First-principles data

MgLi2 (Fd-3m), biaxially strained by +2% in the (001) plane
functional: PBEsol
calculated density: 1.046 g/cc
average distance from each atom to its closest neighbor: 2.908 angstrom
distance from magnesium to the closest atom in its first coordination shell: 3.201 angstrom
longest center-to-vertex distance in the Mg coordination polyhedron: 3.404 angstrom
lattice strain perpendicular to the (001) planes: -1.671 %

CsSrClI2 (P4/mmm)
functional: PBE
effective mass of electrons: 0.35 m₀

K3Li2VF9 (Amm2)
functional: PBE+U
largest atomic spin magnetic moment: 1.650 μB

GeSi11 (Cm)
functional: PBEsol
remark: doubtful: it includes the strain energy of another functional's geometry
enthalpy of formation: 0.01 eV/atom